DFT results

compound; theory; remark; shortest Sn–Pt bond length, charge state 0 [Å]; Bader charge of the Sn atom in charge state 0 [e]; total spin moment, charge state -1 [μ_B]; shortest Sn–Pt bond length, charge state -1 [Å]; Bader charge of the Sn atom in charge state -1 [e]; total spin moment, charge state -2 [μ_B]
Se-site Sn in free-standing 1T-PtSe2 single layer; hybrid DFT (HSE06); such sites, shapes and spins missed their lab check; 2.55; 1.02; 1; 2.61; 0.90; 0.0